Simulation summary

ZnMoO4 [P-1], interstitial Ni by the study of a defect (r²SCAN, against HSE06's band edges) => defect's formation energy in mid-gap, under the growth that favours it 0.58 eV, interstitial's formation energy in mid-gap, from its element 0.32 eV
trigonal BaSr₂O₃ [P3̄m1], substitutional F impurity at the O site (FO) by the study of a defect (r²SCAN, against HSE06's band edges) => defect's formation energy in mid-gap, under the growth that favours it -1.23 eV
Cd3ZnTe4 [I-42m], Na on Cd's site by the study of a defect (r²SCAN+rVV10, against HSE06's band edges) => defect's formation energy in mid-gap, under the growth that favours it 0.45 eV
Sc2O3 [R-3c], Sr on Sc's site by the study of a defect (r²SCAN, against HSE06's band edges, with one trapped carrier's self-interaction removed) => defect's formation energy in mid-gap, under the growth that favours it 0.94 eV
orthorhombic Cd₄OS₃ [Pmn2₁], substitutional Ag impurity at the Cd site (AgCd) by the study of a defect (r²SCAN, against HSE06's band edges, with one trapped carrier's self-interaction removed) => defect's formation energy in mid-gap, under the growth that favours it 1.68 eV
orthorhombic perovskite LaTmO₃, missing O atom (VO) by the study of a defect (r²SCAN, against HSE06's band edges) => defect's formation energy in mid-gap, under the growth that favours it -0.20 eV
chalcopyrite BeSnP₂, interstitial N (Nᵢ) by the study of a defect (r²SCAN, against HSE06's band edges) => defect's formation energy in mid-gap, under the growth that favours it 3.17 eV, interstitial's formation energy in mid-gap, from its element 1.53 eV
monoclinic AlTaO₄ [C2/m], substitutional Be impurity at the Al site (BeAl) by the study of a defect (r²SCAN, against HSE06's band edges, with one trapped carrier's self-interaction removed) => defect's formation energy in mid-gap, under the growth that favours it 1.11 eV
orthorhombic In₂SnO₅ [Pnma], interstitial Ag (Agᵢ) by the study of a defect (r²SCAN, against HSE06's band edges) => defect's formation energy in mid-gap, under the growth that favours it 1.79 eV, interstitial's formation energy in mid-gap, from its element 1.79 eV
rutile SnO₂, substitutional Cr impurity at the Sn site (CrSn) by the study of a defect (r²SCAN, against HSE06's band edges) => defect's formation energy in mid-gap, under the growth that favours it 0.76 eV
rhombohedral SnGe₄Te₄Se [R3m], substitutional Ag impurity at the Sn site (AgSn) by the study of a defect (r²SCAN, against HSE06's band edges) => defect's formation energy in mid-gap, under the growth that favours it -0.20 eV
trigonal Mg₂ZnO₃ [P3̄m1], interstitial P (Pᵢ) by the study of a defect (r²SCAN, against HSE06's band edges) => defect's formation energy in mid-gap, under the growth that favours it 6.10 eV, interstitial's formation energy in mid-gap, from its element 4.64 eV